DFT results

1. trirutile Cr$_{2}$O$_{6}$Te (001), 13.7 Å thick film: DFT (PBEsol) maximum atom-resolved spin moment 2.193 μ_B
2. hexagonal N$_{4}$NbTa$_{2}$Zr [P$\bar{6}$m2, #187]: HSE06 hybrid DFT electronic DOS in a window of about ±0.4 eV centered on the Fermi energy 0.191 states/eV per atom